{"compound": "Ta3Si2", "space_group": "P4/mbm", "system": "neutral Ta-on-Si antisite, 30-atom cell", "method": "r2SCAN meta-GGA", "near-Fermi-level density of states (DOS, window half-width ≈ 0.4 eV) [states/eV per atom]": 0.474}
{"compound": "MoCoSi", "space_group": "Pnma", "method": "DFT (PBEsol)", "near-Fermi-level density of states (DOS, window half-width ≈ 0.4 eV) [states/eV per atom]": 0.824}
{"compound": "W2Mo4AlGa", "space_group": "Pmmm", "method": "LAK", "near-Fermi-level density of states (DOS, window half-width ≈ 0.4 eV) [states/eV per atom]": 0.397}
{"compound": "Sr2Rh4AgSn3", "space_group": "P-4m2", "system": "neutral Sn-on-Rh antisite (site 1 of 3), 30-atom cell", "method": "HSE06 hybrid DFT", "near-Fermi-level density of states (DOS, window half-width ≈ 0.4 eV) [states/eV per atom]": 0.403}